DFT results

PBEsol (partly with r²SCAN force constants) + T-matrix predicts that a bismuth-on-arsenic substitution (Bi_As) in zinc-blende GaAs (uncharged) (remark: not checked against measurements) has a phonon frequency at the scattering resonance of 1.4 THz. r²SCAN + T-matrix predicts that a zirconium-on-carbon substitution (Zr_C) in 3C-SiC (charge-neutral defect, Zr relaxed from the lattice site to an interstitial-like position next to a vacancy) (remark: not checked against measurements) has a phonon frequency at the scattering resonance of 2.9 THz. PBEsol (partly with r²SCAN force constants) + T-matrix predicts that an aluminum-on-indium substitution (Al_In) in wurtzite InN (uncharged) (remark: not checked against measurements; the host's gap nearly or wholly closes in this functional) has a phonon frequency at the scattering resonance of 4.8 THz. HSE06 (partly with r²SCAN force constants) + T-matrix predicts that an arsenic-on-nitrogen substitution (As_N) in BN (F4̄3m) (defect charge of +2) (remark: not checked against measurements; the defect's scattering is probably a little low; a weak resonance can come from the cell's size; rough, as its electronic state depends on the k-points; the force constants are rough) has a phonon frequency at the scattering resonance of 6.3 THz. r²SCAN + T-matrix gives a magnesium interstitial (Mgᵢ) in wurtzite AlN (P6₃mc) (defect charge of +2) (remark: not checked against measurements; the defect's scattering is probably a little low; a weak resonance can come from the cell's size) a phonon frequency at the scattering resonance of 6.0 THz. HSE06 (partly with r²SCAN force constants) + T-matrix gives a nitrogen interstitial (Nᵢ) in C (Fd3̄m) (charge-neutral, 1 unpaired spin) (remark: not checked against measurements; leaves out scattering by the defect's spin or reorientation; from a small supercell, whose images affect the defect strongly) a phonon frequency at the scattering resonance of 11 THz. r²SCAN + T-matrix gives interstitial Zn in zinc-blende GaP (F-43m) (charge +2) (remark: not checked against measurements; the defect's scattering is probably a little low; a weak resonance can come from the cell's size) a phonon frequency at the scattering resonance of 2.2 THz. PBEsol (partly with r²SCAN force constants) + T-matrix gives an indium-on-silicon substitution (In_Si) in β-Si₃N₄ (defect charge of -1) (remark: not checked against measurements; the defect's scattering is probably a little low; a weak resonance can come from the cell's size; this method makes the pure crystal's conductivity far too high) a phonon frequency at the scattering resonance of 3.4 THz. r²SCAN + T-matrix predicts that a tin-on-magnesium substitution (Sn_Mg) in rock-salt MgO (uncharged) (remark: not checked against measurements) has a phonon frequency at the scattering resonance of 3.7 THz. r²SCAN + T-matrix predicts that a fluorine-on-nitrogen substitution (F_N) in wurtzite GaN (defect charge of +2) (remark: not checked against measurements; the defect's scattering is probably a little low; a weak resonance can come from the cell's size) has a phonon frequency at the scattering resonance of 3.2 THz. r²SCAN + T-matrix predicts that a hydrogen-on-oxygen substitution (H_O) in sapphire (Al₂O₃) (-1 charge state, H relaxes to an interstitial-like position next to the vacated site) (remark: not checked against measurements; the defect's scattering is probably a little low; a weak resonance can come from the cell's size) has a phonon frequency at the scattering resonance of 4.0 THz. HSE06 (partly with r²SCAN force constants) + T-matrix predicts that an antimony-on-phosphorus substitution (Sb_P) in zinc-blende InP (uncharged) (remark: not checked against measurements) has a phonon frequency at the scattering resonance of 1.6 THz. r²SCAN + T-matrix gives substitutional tellurium (Te_Si) in diamond cubic Si (Fd3̄m) (defect charge of +2) (remark: not checked against measurements) a phonon frequency at the scattering resonance of 2.6 THz. HSE06 (partly with r²SCAN force constants) + T-matrix predicts that a carbon-on-silicon substitution (C_Si) in zinc-blende GeSi (ordered structure, neutral charge state) (remark: not checked against measurements; the real, disordered material conducts heat much less well) has a phonon frequency at the scattering resonance of 4.8 THz. r²SCAN + T-matrix predicts that a fluorine-on-phosphorus substitution (F_P) in zinc-blende BP (F4̄3m) (neutral, F relaxed off-center) (remark: not checked against measurements) has a phonon frequency at the scattering resonance of 4.3 THz. r²SCAN + T-matrix predicts that a hydrogen-on-arsenic substitution (H_As) in cubic InAs (F4̄3m) (+2 charge state, H relaxes to an interstitial-like position next to the vacated site) (remark: not checked against measurements; the defect's scattering is probably a little low; a weak resonance can come from the cell's size; the host's gap nearly or wholly closes in this functional) has a phonon frequency at the scattering resonance of 2.4 THz.